Formula & Space group & System & Functional & Remark & Result \\
\hline
monoclinic Ni$_{3}$Al$_{4}$ & C2/m & $\mathrm{Pd_{Ni}}$ center (next to 10 Al and 2 Ni), 16.7% Pd & GGA-PBEsol & - & lattice constant a 8.668 angstrom; unit-cell edge length b 3.336 angstrom; c lattice constant 6.167 angstrom; average bond length at the dopant site (12 nearest neighbors) 2.689 angstrom; ΔV/V (per-atom volumes) 2.845 % \\
hexagonal MoSeTe & P-6m2 & $\mathrm{Te_{i}}^{0}$ center, 24-atom cell & rev-vdW-DF2 & - & calculated energy of the lowest unoccupied state relative to the highest occupied state 0.053 eV \\
galena (lead sulfide) & - & (001) surface, 18.0 Å film & DFT-LDA & doubtful: it includes the strain energy of another functional's geometry & surface energy γ 0.3 J m-2 \\
monoclinic MgCdZnO$_{3}$ & Cm & - & GGA-PBEsol & - & formation energy from the elements -1.7 eV per atom \\
SiSn & R-3m & Ga substituting for Si, 1 in 14 & GGA-PBEsol & - & lattice constant a 4.234 angstrom; c lattice constant 20.84 angstrom; average bond length at the dopant site (4 nearest neighbors) 2.551 angstrom; ΔV/V (per-atom volumes) 0.393 % \\
tetragonal PbSiC$_{2}$ & P-4m2 & $\mathrm{Ge_{Si}}$ center, 1 in 8 & LAK & - & calculated maximum gap around the Fermi energy 1.293 eV; calculated energy of the lowest unoccupied state relative to the highest occupied state 1.293 eV \\
MgZn$_{2}$S$_{3}$ & - & (010)-oriented film, about 12 Å thick ({110} on the underlying cubic axes) & PBE0@PBE & - & electron affinity χ 2.6 eV \\
rhombohedral MnTiI$_{6}$ & R3 & isolated sheet, 2 layers & rev-vdW-DF2 & - & max. atomic spin moment m$_{s}$ 4.203 μB \\